Calculated properties

Mg₂AsN₃ (space group Cmc2₁, #36)
functional: r2SCAN with independent particles and HSE06's gap
Abbe number: 31.3
spread of the onset of absorption between polarisations: 0.47 eV
electronic permittivity by independent particles: 4.22
limiting solar efficiency of a film 500 nm thick: 0.0 %
absorption coefficient at 589 nm: 0.00 per μm

Be₄Si₁₁H₂₁ (space group P1̄, #2)
functional: r2SCAN with independent particles and HSE06's gap
Abbe number: 10.8
spread of the onset of absorption between polarisations: 1.50 eV
electronic permittivity by independent particles: 3.88
limiting solar efficiency of a film 500 nm thick: 1.3 %
absorption coefficient at 589 nm: 0.00 per μm

Zr₄O₇(O₂) (space group P1, #1)
functional: r2SCAN with independent particles and G0W0's gap
Abbe number: 42.8
spread of the onset of absorption between polarisations: 0.25 eV
electronic permittivity by independent particles: 4.46
limiting solar efficiency of a film 500 nm thick: 0.0 %
absorption coefficient at 230 nm: 0.00 per μm

Hg2TaNbO6 (space group P3)
functional: r2SCAN with independent particles and HSE06's gap
Abbe number: 12.7
spread of the onset of absorption between polarisations: 0.08 eV
electronic permittivity by independent particles: 4.50
limiting solar efficiency of a film 500 nm thick: 0.8 %
absorption coefficient at 589 nm: 0.00 per μm

rutile TiO₂ (space group P4₂/mnm, #136)
functional: r2SCAN with independent particles and HSE06's gap
Abbe number: 16.3
spread of the onset of absorption between polarisations: 0.08 eV
electronic permittivity by independent particles: 5.96
limiting solar efficiency of a film 500 nm thick: 0.3 %
absorption coefficient at 589 nm: 0.00 per μm
measured: electronic permittivity = 7.37 (rutile, weighted mean over directions)

La5GaTi4O17 (space group Pnnm)
functional: r2SCAN with independent particles and HSE06's gap
Abbe number: 29.1
spread of the onset of absorption between polarisations: 0.44 eV
electronic permittivity by independent particles: 4.70
limiting solar efficiency of a film 500 nm thick: 0.0 %
absorption coefficient at 589 nm: 0.00 per μm

Ga3B17N18 (space group Amm2)
functional: r2SCAN with independent particles and HSE06's gap
Abbe number: 18.2
spread of the onset of absorption between polarisations: 0.15 eV
electronic permittivity by independent particles: 2.79
limiting solar efficiency of a film 500 nm thick: 1.3 %
absorption coefficient at 589 nm: 0.00 per μm

Sn₆SiO₈ (space group F4̄3m, #216)
functional: r2SCAN with independent particles and G0W0's gap
Abbe number: 15.1
spread of the onset of absorption between polarisations: 0.00 eV
electronic permittivity by independent particles: 4.61
limiting solar efficiency of a film 500 nm thick: 1.7 %
absorption coefficient at 589 nm: 0.00 per μm

Li2BaSnS4 (space group I-42m)
functional: r2SCAN+rVV10 with independent particles and HSE06's gap
Abbe number: 17.9
spread of the onset of absorption between polarisations: 0.06 eV
electronic permittivity by independent particles: 4.72
limiting solar efficiency of a film 500 nm thick: 0.0 %
absorption coefficient at 589 nm: 0.00 per μm

Zn3Sn4O7 (space group Cmc21)
functional: r2SCAN with independent particles and HSE06's gap
Abbe number: 10.1
spread of the onset of absorption between polarisations: 0.36 eV
electronic permittivity by independent particles: 4.72
limiting solar efficiency of a film 500 nm thick: 2.9 %
absorption coefficient at 589 nm: 0.00 per μm

4H-GaN
functional: r2SCAN with independent particles and HSE06's gap
Abbe number: 20.4
spread of the onset of absorption between polarisations: 0.01 eV
electronic permittivity by independent particles: 4.98
limiting solar efficiency of a film 500 nm thick: 3.3 %
absorption coefficient at 589 nm: 0.00 per μm
measured: GaN (wurtzite, P63mc): electronic permittivity = 5.35 (high-frequency)

Bi₂HfTiO₇ (space group Imma, #74)
functional: r2SCAN with independent particles and HSE06's gap
Abbe number: 17.2
spread of the onset of absorption between polarisations: 0.05 eV
electronic permittivity by independent particles: 5.93
limiting solar efficiency of a film 500 nm thick: 0.1 %
absorption coefficient at 589 nm: 0.00 per μm

La₂Ti₂SiO₉ (space group C2/m, #12)
functional: r2SCAN with independent particles and HSE06's gap
Abbe number: 29.5
spread of the onset of absorption between polarisations: 0.17 eV
electronic permittivity by independent particles: 4.23
limiting solar efficiency of a film 500 nm thick: 0.0 %
absorption coefficient at 589 nm: 0.00 per μm

LaCdScO4 (space group Pnma)
functional: r2SCAN with independent particles and HSE06's gap
Abbe number: 34.2

Bi12GeO20 (space group I23)
functional: r2SCAN with independent particles and HSE06's gap
Abbe number: 19.3
spread of the onset of absorption between polarisations: 0.00 eV
electronic permittivity by independent particles: 5.28
limiting solar efficiency of a film 500 nm thick: 0.0 %
absorption coefficient at 589 nm: 0.00 per μm

LiCa₃Mg₅P₅S (space group P3m1, #156)
functional: r2SCAN with independent particles and G0W0's gap
Abbe number: 13.8
spread of the onset of absorption between polarisations: 0.01 eV
electronic permittivity by independent particles: 5.90
limiting solar efficiency of a film 500 nm thick: 0.9 %
absorption coefficient at 589 nm: 0.00 per μm